DFT results

Compound	Space group	System	Functional	Surface energy [J/m2]
ordered Sc₀.₅In₀.₅N	Pna2₁, no. 33	(110) surface	r2SCAN meta-GGA	1.59